Computed values

We ran DFT (PBEsol) on CsCl-type RhAl and found that its density of states N(E) averaged over approximately EF ± 0.2 eV is 0.276 states/eV per atom and its average Fermi velocity is 5.633 10⁵ m/s.

In the lab, BiFeO3 (perovskite, R3c) shows an ordered moment of 3.7 μB (for Fe, neutron diffraction). We ran DFT (PBE) on BiFeO3 [R3c] (spins ferromagnetic) and found that its density of states N(E) averaged over approximately EF ± 0.2 eV is 0.598 states/eV per atom, its DOS spin polarization near EF is -64.30 % and its maximum atom-resolved spin moment is 2.817 μB.